Calculated properties

- K3NbBr2Cl6 in C2/m: r2SCAN+rVV10 energy above hull (E_hull) 72 meV atom⁻¹, energy of cohesion 3.48 eV atom⁻¹, mass density 2.55 g cm⁻³
- strontium selenite in P21/c: r²SCAN effective mass of electrons at an angle of 4° to the normal of the (100) plane 0.70 m0, me*[010] 2.2 m0, conduction-band effective mass at 4° from the c axis 2.4 m0
- Tl2PbVCl6 in P-1: r2SCAN+U+rVV10 shifted to the HSE06 gap long-wavelength limit of the optical refractive index n∞ 2.01, clamped-ion dielectric permittivity ε(∞) 4.05, RI at 589 nm 2.08, long-wavelength Δn 0.038, birefringence (λ = 589 nm) 0.042, Vd 21
- CdMn3Cl8 in R-3m: r2SCAN+U+rVV10 Cd-site Vzz 2.18 ×10²¹ V/m², asymmetry parameter of the electric field gradient at Cd 0.00, Mn-site Vzz 0.90 ×10²¹ V/m², asymmetry parameter of the electric field gradient at Mn 0.42, magnitude of CQ(Mn) 7.19 MHz, max. NQR freq. (Mn) 2.09 MHz